- La4CoZnO8 [Cmmm]: PBE+U calculated E<sub>g</sub> sampled on the k-grid (possibly larger than the full-zone gap, set to 0 when less than 0.1 eV) 1.08 eV
- Mn<sub>3</sub>O<sub>16</sub>P<sub>4</sub>Sn [Pm]: PBE+U calculated E<sub>g</sub> sampled on the k-grid (possibly larger than the full-zone gap, set to 0 when less than 0.1 eV) 0.26 eV
- C<sub>5</sub>EuNd [C2/c]: PBE+U (remark: 4f levels left out) calculated E<sub>g</sub> sampled on the k-grid (possibly larger than the full-zone gap, set to 0 when less than 0.1 eV) 0.00 eV
- Ba<sub>2</sub>NiO<sub>6</sub>Tl<sub>2</sub> [Aea2]: PBE+U calculated E<sub>g</sub> sampled on the k-grid (possibly larger than the full-zone gap, set to 0 when less than 0.1 eV) 0.00 eV
- AsCaCo<sub>6</sub>Sb<sub>3</sub> [P-6m2]: GGA-PBE calculated E<sub>g</sub> sampled on the k-grid (possibly larger than the full-zone gap, set to 0 when less than 0.1 eV) 0.00 eV
- MnAuFeO4 [Pnma]: r²SCAN calculated E<sub>g</sub> sampled on the k-grid (possibly larger than the full-zone gap, set to 0 when less than 0.1 eV) 0.00 eV
- Sc2Co7B3 [P6/mmm]: GGA-PBE calculated E<sub>g</sub> sampled on the k-grid (possibly larger than the full-zone gap, set to 0 when less than 0.1 eV) 0.00 eV
- Li3Fe3TiO8 [R-3m]: r²SCAN calculated E<sub>g</sub> sampled on the k-grid (possibly larger than the full-zone gap, set to 0 when less than 0.1 eV) 1.03 eV
- Cd<sub>3</sub>FeMnO<sub>5</sub> [Cm]: PBE+U calculated E<sub>g</sub> sampled on the k-grid (possibly larger than the full-zone gap, set to 0 when less than 0.1 eV) 0.00 eV
- CuCrO2F2 [P21/m]: PBE+U calculated E<sub>g</sub> sampled on the k-grid (possibly larger than the full-zone gap, set to 0 when less than 0.1 eV) 0.21 eV
- Eu<sub>3</sub>GeO<sub>5</sub> [R3m]: PBE+U calculated E<sub>g</sub> sampled on the k-grid (possibly larger than the full-zone gap, set to 0 when less than 0.1 eV) 0.52 eV
- Mn<sub>2</sub>O<sub>5</sub>Rb<sub>6</sub> [C2/m]: r²SCAN calculated E<sub>g</sub> sampled on the k-grid (possibly larger than the full-zone gap, set to 0 when less than 0.1 eV) 0.38 eV
- Co<sub>2</sub>O<sub>13</sub>V<sub>4</sub> [C2/m]: PBE+U calculated E<sub>g</sub> sampled on the k-grid (possibly larger than the full-zone gap, set to 0 when less than 0.1 eV) 0.00 eV
- EuGe<sub>2</sub>Mn<sub>6</sub>Sn<sub>4</sub> [P6/mmm]: PBE+U calculated E<sub>g</sub> sampled on the k-grid (possibly larger than the full-zone gap, set to 0 when less than 0.1 eV) 0.00 eV
- CCr<sub>3</sub>Ge<sub>3</sub>Mo<sub>2</sub> [P6<sub>3</sub>/mcm]: GGA-PBE calculated E<sub>g</sub> sampled on the k-grid (possibly larger than the full-zone gap, set to 0 when less than 0.1 eV) 0.00 eV
- CoMnO<sub>6</sub>Sr<sub>3</sub> [R-3c]: r²SCAN calculated E<sub>g</sub> sampled on the k-grid (possibly larger than the full-zone gap, set to 0 when less than 0.1 eV) 0.00 eV
- Dy<sub>2</sub>Mn<sub>4</sub>NiSi<sub>4</sub> [C2/m]: GGA-PBE (remark: 4f levels left out) calculated E<sub>g</sub> sampled on the k-grid (possibly larger than the full-zone gap, set to 0 when less than 0.1 eV) 0.00 eV
- Ni2TlGaO5 [Cmcm]: r²SCAN calculated E<sub>g</sub> sampled on the k-grid (possibly larger than the full-zone gap, set to 0 when less than 0.1 eV) 0.00 eV
- Mg<sub>3</sub>Ni<sub>2</sub>Ti [Fd-3m]: GGA-PBE calculated E<sub>g</sub> sampled on the k-grid (possibly larger than the full-zone gap, set to 0 when less than 0.1 eV) 0.00 eV
- EuMnSi [Pnma]: PBE+U calculated E<sub>g</sub> sampled on the k-grid (possibly larger than the full-zone gap, set to 0 when less than 0.1 eV) 0.00 eV
- GeMnNaO<sub>4</sub> [Cmcm]: r²SCAN calculated E<sub>g</sub> sampled on the k-grid (possibly larger than the full-zone gap, set to 0 when less than 0.1 eV) 0.00 eV
- AsMg<sub>2</sub>Mn<sub>2</sub> [Fmm2]: GGA-PBE calculated E<sub>g</sub> sampled on the k-grid (possibly larger than the full-zone gap, set to 0 when less than 0.1 eV) 0.00 eV
- Mg4LaNi [P-62m]: GGA-PBE calculated E<sub>g</sub> sampled on the k-grid (possibly larger than the full-zone gap, set to 0 when less than 0.1 eV) 0.00 eV
- AgCaCoF<sub>6</sub> [P-31c]: PBE+U calculated E<sub>g</sub> sampled on the k-grid (possibly larger than the full-zone gap, set to 0 when less than 0.1 eV) 0.40 eV